Simulation summary

| formula | space group | method | result |
|---|---|---|---|
| orthorhombic PrCuGe<sub>2</sub> | Cmcm | DFT (r2SCAN) | interband ε2 (0.5 eV) 86; interband ε2 (0.75 eV) 44; interband ε2 (1 eV) 37; interband ε2 (1.25 eV) 29; interband ε2 (1.5 eV) 32; interband ε2 (2 eV) 22 |
| tetragonal Pd<sub>5</sub>AuP | P4/mmm | DFT (r2SCAN) | interband ε2 (3 eV) 13; interband ε2 (5 eV) 4.9 |
| orthorhombic LaCuZn | Pnma | DFT (r2SCAN) | interband ε2 (0.5 eV) 118; interband ε2 (0.75 eV) 73; interband ε2 (1 eV) 49; interband ε2 (1.25 eV) 30; interband ε2 (1.5 eV) 21; interband ε2 (2 eV) 16 |
| tetragonal Sc<sub>4</sub>TiAl<sub>3</sub> | P4/mmm | DFT (r2SCAN) | interband ε2 (3 eV) 14; interband ε2 (5 eV) 7.3 |